Computed values

formula, symmetry, case, theory, remark, result
Zr4N2O5, I4cm, +1% biaxial strain in the (110) plane, r2SCAN, without LO-TO splitting, top optical phonon 753 cm⁻¹
PtNiPdSi2, Pmc21, +1.2% biaxial strain in the (100) plane, rev-vdW-DF2, -, density of states within about 0.2 eV of the Fermi level 0.168 states/eV per atom